| Compound | Symmetry | Theory | ρλ along the worst axis [×10⁻¹⁶ Ω m²] |
|---|---|---|---|
| Ti5MoIr6 | Immm | r2SCAN | 30.4 |
| Zn5Ga4Al2 | C2/m | r2SCAN | 13.7 |
| Y2CoCuAl4 | Amm2 | r2SCAN | 37.6 |
| Pd6Au5Zn | Cmmm | r2SCAN | 15.0 |
| InCrZrS3 | Cmcm | r2SCAN | 174 |
| MgRuZn6 | C2/m | r2SCAN | 26.4 |
| Zr2Rh4In3 | C2/m | r2SCAN | 38.2 |
| Zr2AlN | R-3m | r2SCAN | 17.4 |
| Ce3Pa2PuN6 | C2/m | r2SCAN | 40.1 |
| ZrTi2NiPd3As4 | Pm | r2SCAN | 163 |
| Y3Ti2Al9 | Immm | r2SCAN | 43.3 |
| SrNiPdP2 | I-4m2 | r2SCAN | 15.2 |